DFT results

Formula & Case & Functional & Remark & Result \\
\hline
clean α-Al₂O₃(0001) & C atom (in CO; bonded to O, and to Al of the surface) of the adsorbed product of the step CCTBA → CO* + C11H10Co2O5* (CCTBA dissociates at its Co-C bond), coverage 0.73 × 10¹⁴ cm⁻² & r2SCAN on r2SCAN+rVV10 geometries & the product may have lower forms & Bader charge on C in the ground state 1.09 e \\
breakdown of Hf(HBr)(NH)Br already adsorbed on Hf/N-terminated HfN(100) into Hf(NH)Br* and HBr* & - & rev-vdW-DF2 & freeing the products takes more than this barrier; a reactant or product has no intact minimum; further bonds break past the saddle & transition-state Hf–Br bond length for the bond being broken 3.75 Å; magnitude of the imaginary frequency at the transition state in the rigid-slab approximation 22 cm^-1; net Bader charge of the adsorbate at the transition state -0.59 e; ΔZPE‡ (forward) -0.02 eV \\